DFT results

HSE06 predicts that tetragonal CdY2Ag in P4/mmm (in the MgY2Ag lattice) has a theoretical VBM–CBM gap of 0.0 eV.